WC gives ScNi<sub>3</sub>Al<sub>4</sub> (Im-3m) a DOS near E<sub>F</sub> (about ±0.4 eV) of 0.816 states/eV per atom.

DFT-HSE06 gives TiMnIr8 (P4/m) a DOS near E<sub>F</sub> (about ±0.4 eV) of 0.488 states/eV per atom, a spin polarization P close to the Fermi level of 12.01 %, a highest spin magnetic moment among all atomic sites of 4.142 μB and an excess enthalpy over a mechanical mixture of I4/m MnIr<sub>4</sub> and I4/m TiIr<sub>4</sub> of -15.63 meV per atom.

DFT (LDA) predicts that MnCdZnO<sub>3</sub> (P-3m1) (on the lattice of MgCdZnO3) has a DOS near E<sub>F</sub> (about ±0.4 eV) of 0.265 states/eV per atom, a spin polarization P close to the Fermi level of 88.78 % and a highest spin magnetic moment among all atomic sites of 4.316 μB.

r2SCAN+SOC predicts that KInS (Pnma) has a DOS near E<sub>F</sub> (about ±0.4 eV) of 0.164 states/eV per atom.

DFT-PBEsol predicts that HfTaNi<sub>4</sub>Si<sub>4</sub> (Cmmm) has a DOS near E<sub>F</sub> (about ±0.4 eV) of 0.547 states/eV per atom, a VRH shear modulus G of 83.63 GPa, a Young's modulus (Voigt–Reuss–Hill average) of 220.6 GPa, a maximum zone-centre vibrational frequency of the computational cell of 546.1 cm-1, an excess enthalpy over a mechanical mixture of I4/mmm HfNi<sub>2</sub>Si<sub>2</sub> and I4/mmm TaNi<sub>2</sub>Si<sub>2</sub> of 5.264 meV per atom and a ν (Hill average) of 0.319.

DFT-PBEsol gives Ag6SbAsO8 (P23) a DOS near E<sub>F</sub> (about ±0.4 eV) of 0.371 states/eV per atom and a maximum zone-centre vibrational frequency of the computational cell of 700.1 cm-1.

DFT (LDA) gives Ni<sub>3</sub>Ga<sub>2</sub>In (P4/mmm) a DOS near E<sub>F</sub> (about ±0.4 eV) of 0.428 states/eV per atom.

HISS gives La<sub>4</sub>Y<sub>2</sub>SnSiC<sub>2</sub> (I4/mmm) a DOS near E<sub>F</sub> (about ±0.4 eV) of 0.414 states/eV per atom, a VRH shear modulus G of 54.12 GPa, a Young's modulus (Voigt–Reuss–Hill average) of 131.1 GPa, a maximum zone-centre vibrational frequency of the computational cell of 470.5 cm-1, a ν (Hill average) of 0.211 and a longitudinal sound speed in the polycrystalline material of 5.075 km/s.

PBEsol+SOC predicts that MnPt<sub>3</sub>O<sub>6</sub> (Cmmm) (remark: not the ground state) has a DOS near E<sub>F</sub> (about ±0.4 eV) of 0.230 states/eV per atom, a highest spin magnetic moment among all atomic sites of 4.382 μB and a maximum absolute local orbital moment of 0.018 μB.

MS2 gives Ta<sub>4</sub>AlSi (I422) a DOS near E<sub>F</sub> (about ±0.4 eV) of 0.603 states/eV per atom.

MS-PBEl gives W<sub>2</sub>Nb<sub>2</sub>Si<sub>7</sub>Ge (I4mm) a DOS near E<sub>F</sub> (about ±0.4 eV) of 0.241 states/eV per atom.

r2SCAN+rVV10 predicts that YRhNi2 (C2/m) has a DOS near E<sub>F</sub> (about ±0.4 eV) of 0.750 states/eV per atom, a spin polarization P close to the Fermi level of -43.91 % and a highest spin magnetic moment among all atomic sites of 0.533 μB.

DFT-r2SCAN gives V3Pd6ZnCd2 (Cmmm) (remark: doubtful: the cells may be in different spin or electronic states, so their differences needn't come from the stated change) a DOS near E<sub>F</sub> (about ±0.4 eV) of 0.640 states/eV per atom, a maximum zone-centre vibrational frequency of the computational cell of 246.2 cm-1 and an excess enthalpy over a mechanical mixture of P4/mmm VPd<sub>2</sub>Zn and P4/mmm VPd<sub>2</sub>Cd of -7.770 meV per atom.

r2SCAN+SOC gives Ta<sub>4</sub>Nb<sub>4</sub>NiPd<sub>3</sub> (I4mm) a DOS near E<sub>F</sub> (about ±0.4 eV) of 0.761 states/eV per atom.